DFT results

Formula	Case	Theory	Remark	Result
precursor complex in the gas-phase ligand metathesis of TaH₂Br₃ with AlH₃ giving TaH₃Br₂ and AlH₂Br	2S+1 = 1	ωB97X-D3(BJ)	-	S_rel (298 K, 1 bar, separated reactants as zero) -151.8 J/(mol K); Ta–Al distance for the extra bond between the two reactants 2.84 Å; Ta-Al Mayer bond order (extra bond between the reactants) 0.38; H–Al distance for the extra bond between the two reactants 1.75 Å; H-Al Mayer bond order (extra bond between the reactants) 0.36; Hirshfeld group charge Q of the atoms originating from the first reactant 0.02 e
α-cristobalite SiO2(101) with 4.9 single silanols per nm²	reaction O-In(NMe2)2* + NH3 → O-In(NH2)(NMe2)* + HNMe2 (co-reactant's ligand exchange; following O-H* + In(NMe2)3 → O-In(NMe2)2* + HNMe2; the grafted In is bonded to one O and one OH of the surface), 1.63 nm² cell	r²SCAN+rVV10	the starting surface has a lower form	change in outward dipole moment per cell from the pre-reaction to the post-reaction surface (any gaseous product removed) -0.31 e Å
gas-phase dissociation Ru(NH2)(hfac)(CO)2⁺ → Ru(NH2)(CO)2⁺ + hfac	hfac: hexafluoroacetylacetonato	ωB97M-V//ωB97X-D3(BJ)	not checked against measurements; a ground state's spin is unsure	0 K dissociation energy 3.50 eV
wurtzite CdS (P63mc) with Al on 6.25% of the Cd sites (1.2×10²¹ cm⁻³)	periodic array of neutral dopants, at the undoped r2SCAN+rVV10 lattice, no spin-orbit coupling	LAK on r²SCAN geometries	not checked against measurements	free-electron count per dopant 1
Ru(dmbd)(CO)3 adsorbed on Ru(0001) precovered with 7.5 CO per nm²	1.59 nm² cell, dmbd: 2,3-dimethylbutadiene	RPBE//rev-vdW-DF2	the same calculation in rev-vdW-DF2 missed its lab check on clean surfaces	chemisorption or physisorption energy (negative if bound) 0.70 eV
clean aluminum (111) surface	ordered monolayer of the alcohol C18H38O (R-OH → RO* + ½ H2, R = octadecyl), molecules packed at 4.84 per nm², 1 to a cell	optB88-vdW on rev-vdW-DF2 geometries	this kind of calculation missed its lab check; such changes were mostly too negative; noisy by about 0.05 eV; a thicker slab binds a little more weakly	Φ_coated − Φ_uncoated -1.65 eV
reaction Al(CH₃)₂* + Ti(CH₃)Cl₃* → Al(CH₃)₂Cl* + Ti(CH₃)Cl₂* on the Al-terminated Al₃Ti(110) surface	-	RPBE//rev-vdW-DF2	this method puts whole depositions too far uphill; an adsorbate has partly split	reaction energy for separately adsorbed reactants and products 0.39 eV
GaN	complex formed by a Zn dopant on a Ga site and the F interstitial, charge -1, spin 1/2, about Cs symmetry, nucleus: N with 4 Ga at 1.94 to 1.96 Å, 2.76 Å from the atom with the most spin	PBEsol on HSE06 geometries	-	isotropic hyperfine parameter A_iso of ¹⁴N 12.1 MHz; nitrogen-14 anisotropic hyperfine parameter (A∥ − a)/2 4.76 MHz; C_Q(¹⁴N) 0.12 MHz; site spin magnetisation (Voronoi-cell integration) 0.091 electrons